Simulation summary

Calculations on B₃₂In₁₅Ir₃₂Si in C2/m with r2SCAN yield a magnetization M of 0.00 Bohr magnetons per atom.
With r2SCAN, we obtain for AsBeGeP in Cc a magnetization M of 0.00 Bohr magnetons per atom.
With r2SCAN, we obtain for smirnite (Bi₂O₅Te) a magnetization M of 0.00 Bohr magnetons per atom.
Calculations on Ca7Zr8Ge(BO3)16 in R3 with r2SCAN yield a magnetization M of 0.00 Bohr magnetons per atom.